Simulation summary

When the reaction O-H* + Ru(chd)(CO)3 → O-Ru(CO)3(chd·H)* (Ru(chd)(CO)3 = tricarbonyl(1,3-cyclohexadiene)ruthenium) at a full inhibitor layer of (dimethylamino)trimethylsilane (bound by SiMe3(NMe2) + H* → SiC3H9* + C2H7N; 0.7 per nm²) on methylated amorphous SiO2 (a model of SiOCH), with 2.8 Si-CH3 and 1.4 OH per nm² (1.45 nm² cell) is calculated with HSE06-D3(BJ)//r2SCAN+rVV10 (remark: not checked against measurements; from a constrained structure, not a true saddle; one patch of a glass that a learned potential made; the slab may have a lower form), the transition-state energy (relative to the separated reactants) is 3.48 eV, the activation barrier (from the adsorbed state) is 4.17 eV and the shift of the transition-state energy by the inhibitor (inhibited less uninhibited surface, each at its best site) is 2.89 eV.